Simulation summary

1. CoPdAg2In in P3m1, +2.4% biaxial strain in the (0001) plane, other dimensions held: DFT-r2SCAN net spin moment 0.4 μB/atom
2. Zr2VGa3 in R-3m, No. 166: DFT-PBEsol net spin moment 0.1 μB/atom
3. Ba2MoZnN in P4/mmm, No. 123: DFT-PBEsol net spin moment 0.3 μB/atom
4. Sc3VO4Br4 in Fmm2, No. 42: vdW-DF net spin moment 0.2 μB/atom
5. BaNi2Sn2O7 in I4/mmm: DFT-HSE06 (remark: not the ground state) net spin moment 0.3 μB/atom
6. EuAgSn3 in I4mm, No. 107: HISS net spin moment 1.4 μB/atom
7. LaNi2 in Fd-3m, No. 227, using the LaRh2 cell parameters: DFT-PBEsol net spin moment 0.0 μB/atom
8. Mg3NiO4 in Pm-3m, -3% uniaxial strain along [110]: DFT-r2SCAN net spin moment 0.0 μB/atom
9. CoCuAg8 in Cmmm, No. 65: HSEsol (remark: not the ground state) net spin moment 0.2 μB/atom
10. V3CrRu4 in Im-3m, No. 229: DFT-PBEsol net spin moment 0.4 μB/atom
11. KMnTe2 in I-4m2, No. 119: optB88-vdW net spin moment 1.0 μB/atom
12. Cu2Co2PtNi in P4/mmm, No. 123: r²SCAN+rVV10 net spin moment 0.7 μB/atom
13. Nb5Fe in P4/mmm, +1.6% biaxial strain in the (001) plane, other dimensions held: r²SCAN+rVV10 net spin moment 0.1 μB/atom
14. NiGaO3 in P63/mmc, No. 194, ε_biax = +0.5% in the (11-20) plane: DFT-PBEsol net spin moment 0.2 μB/atom
15. D019 Fe3Ga in P63/mmc, No. 194, ε_biax = +0.8% in the (10-10) plane: optB86b-vdW net spin moment 1.6 μB/atom
16. WNbFe in Imma, No. 74: LAK net spin moment 0.7 μB/atom
17. antiperovskite Co3InN: DFT-r2SCAN net spin moment 0.7 μB/atom
18. Fe3SnAl2 in P4/mmm: PBEsol+SOC net spin moment 0.2 μB/atom
19. TiVS3Se in Cm, No. 8: vdW-DF-cx+SOC net spin moment 0.2 μB/atom
20. CsNdS2 in P63/mmc: PBEsol+U net spin moment 0.8 μB/atom
21. VPd2Pt in P4/mmm, No. 123: DFT-PBEsol net spin moment 0.3 μB/atom
22. Rh3NiGa2 in P-3m1, No. 164, shear strain of +2.25% between the [0001] and [11-20] directions: PBEsol+SOC net spin moment 0.2 μB/atom
23. HfVPtS6 in P3m1, No. 156, using the HfNbPtS6 cell parameters: rVV10 net spin moment 0.1 μB/atom
24. SrMn2Bi2 in P-3m1, No. 164: r²SCAN+SOC (remark: not the ground state) net spin moment 2.0 μB/atom